Pca2₁ ZrO<sub>2</sub> with an uncompensated oxygen-vacancy concentration of 3.12% of the O sublattice, constrained to polar-phase (111) (ε<sub>biaxial</sub> = 0%), own most stable orientation, Zr<sub>32</sub>O<sub>62</sub> per cell; DFT (r2SCAN) (remark: not checked against measurements); shortest axis of the pseudocubic unit cell 5.074 Å; median of the three pseudocubic lattice parameters 5.078 Å; longest pseudocubic lattice parameter 5.280 Å
Al,V co-doped antipolar orthorhombic Pbca ZrO<sub>2</sub> with 6.25% Al and 6.25% V on the cation sites, fully relaxed, single Zr<sub>28</sub>Al<sub>2</sub>V<sub>2</sub>O<sub>64</sub> SQS; r2SCAN+rVV10 (remark: not checked against measurements); shortest axis of the pseudocubic unit cell 4.979 Å; median of the three pseudocubic lattice parameters 5.053 Å; longest pseudocubic lattice parameter 5.210 Å
Sn-substituted Pca2₁ ZrO<sub>2</sub>, 6.25% of cation sites, on a (001) polar-phase template at +2% epitaxial strain, in its own energetically favored orientation, one Zr<sub>30</sub>Sn<sub>2</sub>O<sub>64</sub> quasirandom configuration; DFT-PBEsol (remark: not checked against measurements); shortest axis of the pseudocubic unit cell 4.993 Å; median of the three pseudocubic lattice parameters 5.149 Å; longest pseudocubic lattice parameter 5.368 Å
La:HfO<sub>2</sub> in the antipolar Pbca phase, 6.25 cation% La, with compensating V_O on 1.56% of O sites, on a (001) polar-phase template at +3% epitaxial strain, in its own energetically favored orientation, one Hf<sub>30</sub>La<sub>2</sub>O<sub>63</sub> quasirandom configuration; DFT (r2SCAN) (remark: not checked against measurements); shortest axis of the pseudocubic unit cell 4.927 Å; median of the three pseudocubic lattice parameters 5.208 Å; longest pseudocubic lattice parameter 5.439 Å
polar orthorhombic (Pca21) Hf0.5Zr0.5O2 with Sc on 12.5% of the cation sites and compensating vacancies on 3.12% of the O sites, clamped to the polar phase's (111) plane at 0% biaxial strain, in its own lowest orientation, one quasi-random Hf14Zr14Sc4O62 cell; DFT (r2SCAN) (remark: not checked against measurements); shortest axis of the pseudocubic unit cell 5.059 Å; median of the three pseudocubic lattice parameters 5.102 Å; longest pseudocubic lattice parameter 5.231 Å
vacancy-compensated N-doped tetragonal Hf<sub>0.5</sub>Zr<sub>0.5</sub>O<sub>2</sub> (P42/nmc), with N on 3.12% of anion sites and vacancies on 1.56% of O sites, on a (111) polar-phase template at 0% epitaxial strain, in its own energetically favored orientation, one Hf<sub>16</sub>Zr<sub>16</sub>O<sub>61</sub>N<sub>2</sub> quasirandom configuration; DFT-PBEsol (remark: not checked against measurements); shortest axis of the pseudocubic unit cell 5.066 Å; median of the three pseudocubic lattice parameters 5.076 Å; longest pseudocubic lattice parameter 5.156 Å
monoclinic (P21/c) HfO2 with Sr on 3.12% of the cation sites, compensating vacancies on 1.56% of the O sites and uncompensated vacancies on 1.56% of the O sites, stress-free, one quasi-random Hf31SrO62 cell; DFT (LDA) (remark: not checked against measurements); shortest axis of the pseudocubic unit cell 5.050 Å; median of the three pseudocubic lattice parameters 5.153 Å; longest pseudocubic lattice parameter 5.212 Å
antipolar orthorhombic (Pbca) ZrO2 with C on 3.12% of the anion sites and compensating vacancies on 3.12% of the O sites, stress-free, Zr32C2O60 cell; DFT (r2SCAN) (remark: not checked against measurements); shortest axis of the pseudocubic unit cell 5.077 Å; median of the three pseudocubic lattice parameters 5.123 Å; longest pseudocubic lattice parameter 5.247 Å
tetragonal (P42/nmc) phase of ZrO<sub>2</sub> with cation-site Sc on 6.25% of cation sites and anion-site Cl on 3.12% of anion sites, fully relaxed, single Zr<sub>30</sub>Sc<sub>2</sub>O<sub>62</sub>Cl<sub>2</sub> SQS; DFT (LDA) (remark: not checked against measurements; the tetragonal cell is distorted, and is tetragonal only on average); shortest axis of the pseudocubic unit cell 5.065 Å; median of the three pseudocubic lattice parameters 5.081 Å; longest pseudocubic lattice parameter 5.171 Å
tetragonal (P42/nmc) HfO<sub>2</sub>:Tb with Tb at a cation-site fraction of 18.8% and compensating V_O at an O-site fraction of 4.69%, fully relaxed, single Hf<sub>26</sub>Tb<sub>6</sub>O<sub>61</sub> SQS; DFT-PBEsol (remark: not checked against measurements; the tetragonal cell is distorted, and is tetragonal only on average; nearer to cubic than to tetragonal); shortest axis of the pseudocubic unit cell 5.122 Å; median of the three pseudocubic lattice parameters 5.123 Å; longest pseudocubic lattice parameter 5.125 Å
Y,W co-doped antipolar orthorhombic Pbca HfO<sub>2</sub> with 12.5% Y and 6.25% W on the cation sites, fully relaxed, single Hf<sub>26</sub>Y<sub>4</sub>W<sub>2</sub>O<sub>64</sub> SQS; DFT-PBEsol (remark: not checked against measurements); shortest axis of the pseudocubic unit cell 5.023 Å; median of the three pseudocubic lattice parameters 5.076 Å; longest pseudocubic lattice parameter 5.240 Å
Hf<sub>0.5</sub>Zr<sub>0.5</sub>O<sub>2</sub> with the monoclinic P21/c structure and dual cation substitution by Mg (6.25%) and Ta (12.5%), fully relaxed, single Hf<sub>13</sub>Zr<sub>13</sub>Ta<sub>4</sub>Mg<sub>2</sub>O<sub>64</sub> SQS; r2SCAN+rVV10 (remark: not checked against measurements); shortest axis of the pseudocubic unit cell 5.080 Å; median of the three pseudocubic lattice parameters 5.177 Å; longest pseudocubic lattice parameter 5.257 Å
vacancy-compensated Sr-doped Pca2₁ Hf<sub>0.5</sub>Zr<sub>0.5</sub>O<sub>2</sub>, Sr on 3.12% of cation sites and vacancies on 1.56% of O sites, on a (001) polar-phase template at +1% epitaxial strain, in its own energetically favored orientation, one Zr<sub>16</sub>Hf<sub>15</sub>SrO<sub>63</sub> quasirandom configuration; DFT (r2SCAN) (remark: not checked against measurements); shortest axis of the pseudocubic unit cell 5.038 Å; median of the three pseudocubic lattice parameters 5.108 Å; longest pseudocubic lattice parameter 5.331 Å
HfO<sub>2</sub> in the monoclinic P21/c phase with cation-site fractions of 3.12% La and 3.12% Y and a compensating O-site vacancy fraction of 1.56%, fully relaxed, single Hf<sub>30</sub>LaYO<sub>63</sub> SQS; DFT (LDA) (remark: not checked against measurements); shortest axis of the pseudocubic unit cell 5.070 Å; median of the three pseudocubic lattice parameters 5.166 Å; longest pseudocubic lattice parameter 5.231 Å
HfO<sub>2</sub> in the monoclinic P21/c phase with cation-site fractions of 6.25% Al and 6.25% Gd and a compensating O-site vacancy fraction of 3.12%, fully relaxed, single Hf<sub>28</sub>Al<sub>2</sub>Gd<sub>2</sub>O<sub>62</sub> SQS; DFT (r2SCAN) (remark: not checked against measurements); shortest axis of the pseudocubic unit cell 5.121 Å; median of the three pseudocubic lattice parameters 5.158 Å; longest pseudocubic lattice parameter 5.344 Å
Er:ZrO<sub>2</sub> in the antipolar Pbca phase, 6.25 cation% Er, with compensating V_O on 1.56% of O sites, on a (001) polar-phase template at +2% epitaxial strain, in its own energetically favored orientation, one Zr<sub>30</sub>Er<sub>2</sub>O<sub>63</sub> quasirandom configuration; DFT (r2SCAN) (remark: not checked against measurements); shortest axis of the pseudocubic unit cell 4.985 Å; median of the three pseudocubic lattice parameters 5.188 Å; longest pseudocubic lattice parameter 5.400 Å
orthorhombic Pca2₁ ZrO<sub>2</sub>, coherent with the (101) plane of the polar phase at -3% biaxial strain, in its own most stable orientation; DFT (r2SCAN) (remark: not checked against measurements); shortest axis of the pseudocubic unit cell 4.920 Å; median of the three pseudocubic lattice parameters 5.093 Å; longest pseudocubic lattice parameter 5.286 Å
antipolar Pbca phase of HfO<sub>2</sub> with 12.5% Ce substitution on the cation sublattice, on a (001) polar-phase template at -2% epitaxial strain, in its own energetically favored orientation, one Hf<sub>28</sub>Ce<sub>4</sub>O<sub>64</sub> quasirandom configuration; DFT (r2SCAN) (remark: not checked against measurements); shortest axis of the pseudocubic unit cell 4.983 Å; median of the three pseudocubic lattice parameters 5.183 Å; longest pseudocubic lattice parameter 5.283 Å
P21/c monoclinic phase of Hf<sub>0.5</sub>Zr<sub>0.5</sub>O<sub>2</sub> with Ba dopants at 6.25% of cation sites and charge-neutralizing O vacancies at 3.12% of sites, on a (111) polar-phase template at 0% epitaxial strain, in its own energetically favored orientation, one Hf<sub>15</sub>Zr<sub>15</sub>Ba<sub>2</sub>O<sub>62</sub> quasirandom configuration; DFT (r2SCAN) (remark: not checked against measurements); shortest axis of the pseudocubic unit cell 5.147 Å; median of the three pseudocubic lattice parameters 5.186 Å; longest pseudocubic lattice parameter 5.467 Å
Ca:HfO<sub>2</sub> in the antipolar Pbca phase, 6.25 cation% Ca, with compensating V_O on 3.12% of O sites, on a (001) polar-phase template at 0% epitaxial strain, in its own energetically favored orientation, one Hf<sub>30</sub>Ca<sub>2</sub>O<sub>62</sub> quasirandom configuration; DFT-PBEsol (remark: not checked against measurements); shortest axis of the pseudocubic unit cell 5.022 Å; median of the three pseudocubic lattice parameters 5.073 Å; longest pseudocubic lattice parameter 5.238 Å
m-phase HfO<sub>2</sub> (P21/c), Sr dopant at 3.12% of cation sites, O vacancies at 1.56% (charge-compensating) and 3.12% (uncompensated) of O sites, fully relaxed, single Hf<sub>31</sub>SrO<sub>61</sub> SQS; DFT-PBEsol (remark: not checked against measurements); shortest axis of the pseudocubic unit cell 5.096 Å; median of the three pseudocubic lattice parameters 5.186 Å; longest pseudocubic lattice parameter 5.263 Å
Y:Hf<sub>0.5</sub>Zr<sub>0.5</sub>O<sub>2</sub> in the antipolar Pbca phase, 12.5 cation% Y, with compensating V_O on 3.12% of O sites, on a (001) polar-phase template at -2% epitaxial strain, in its own energetically favored orientation, one Hf<sub>14</sub>Zr<sub>14</sub>Y<sub>4</sub>O<sub>62</sub> quasirandom configuration; DFT (r2SCAN) (remark: not checked against measurements); shortest axis of the pseudocubic unit cell 4.988 Å; median of the three pseudocubic lattice parameters 5.167 Å; longest pseudocubic lattice parameter 5.297 Å
nonpolar orthorhombic Pbcn polymorph of HfO<sub>2</sub> at cation fractions of 6.25% Mg and 6.25% Mo, fully relaxed, single Hf<sub>28</sub>Mg<sub>2</sub>Mo<sub>2</sub>O<sub>64</sub> SQS; DFT (LDA) (remark: not checked against measurements); shortest axis of the pseudocubic unit cell 4.856 Å; median of the three pseudocubic lattice parameters 5.129 Å; longest pseudocubic lattice parameter 5.633 Å
Mg,Nb co-doped antipolar orthorhombic Pbca HfO<sub>2</sub> with 6.25% Mg and 12.5% Nb on the cation sites, fully relaxed, single Hf<sub>26</sub>Nb<sub>4</sub>Mg<sub>2</sub>O<sub>64</sub> SQS; DFT-PBEsol (remark: not checked against measurements); shortest axis of the pseudocubic unit cell 4.967 Å; median of the three pseudocubic lattice parameters 5.030 Å; longest pseudocubic lattice parameter 5.197 Å
HfO<sub>2</sub> in the centrosymmetric, antipolar orthorhombic Pbca structure, coherent with the (101) plane of the polar phase at +3% biaxial strain, in its own most stable orientation; DFT (r2SCAN) (remark: not checked against measurements); shortest axis of the pseudocubic unit cell 5.101 Å; median of the three pseudocubic lattice parameters 5.150 Å; longest pseudocubic lattice parameter 5.181 Å
Ga:ZrO<sub>2</sub> in the antipolar Pbca phase, 6.25 cation% Ga, with compensating V_O on 1.56% of O sites, on a (111) polar-phase template at +2% epitaxial strain, in its own energetically favored orientation, one Zr<sub>30</sub>Ga<sub>2</sub>O<sub>63</sub> quasirandom configuration; DFT (LDA) (remark: not checked against measurements); shortest axis of the pseudocubic unit cell 5.022 Å; median of the three pseudocubic lattice parameters 5.068 Å; longest pseudocubic lattice parameter 5.227 Å
P21/c monoclinic phase of Hf<sub>0.25</sub>Zr<sub>0.75</sub>O<sub>2</sub> with Sr dopants at 6.25% of cation sites and charge-neutralizing O vacancies at 3.12% of sites, fully relaxed, single Zr<sub>23</sub>Hf<sub>7</sub>Sr<sub>2</sub>O<sub>62</sub> SQS; r2SCAN+rVV10 (remark: not checked against measurements); shortest axis of the pseudocubic unit cell 5.122 Å; median of the three pseudocubic lattice parameters 5.257 Å; longest pseudocubic lattice parameter 5.294 Å